ordinary-density a-SiO2 constructed with a bond-switching algorithm, one CH4 molecule, transition state at a single cell's bottleneck: centre to nearest atom of the empty glass 2.22 Å, ring composition 7 Si and 7 O, shortest guest–glass separation H···O 2.11 Å | r²SCAN+rVV10 (remark: the glass is a bond-switching model) | highest harmonic frequency from the guest-only partial Hessian: 3320 1/cm | 2nd highest guest harmonic frequency in the frozen-host approximation: 3260 1/cm | 3rd highest guest harmonic frequency in the frozen-host approximation: 3200 1/cm | 4th highest guest harmonic frequency in the frozen-host approximation: 3100 1/cm | 5th highest guest harmonic frequency in the frozen-host approximation: 1600 1/cm | 6th highest guest harmonic frequency in the frozen-host approximation: 1560 1/cm